Computed values

r²SCAN+rVV10 with HSE06 band edges run on leiteite ZnAs2O4, aluminum atom occupying a zinc lattice site (Al_Zn), growth conditions most conducive to defect formation finished: E_form at the VBM (q = +1) = -1.53 eV, E_form at the VBM (q = 0) = 2.01 eV, E_form at the VBM (q = -1) = 6.16 eV
HSE06 run on CaAgSeI (R-3m) finished: calculated E_g (monolayer) = 2.70 eV
r²SCAN with HSE06 band edges run on monoclinic RbTaO3 (C2/m), Rb vacancy, site 4g at 0 0.23 0, in the growth that favours it most finished: E_form at the VBM (q = +2) = -0.15 eV, E_form at the VBM (q = -1) = 2.79 eV
r²SCAN with HSE06 band edges run on SrCuScS3 (Cmcm), missing strontium atom (v_Sr), growth conditions most conducive to defect formation (remark: further charges may be stable) finished: formation energy for E_F in the middle of the band gap = 0.04 eV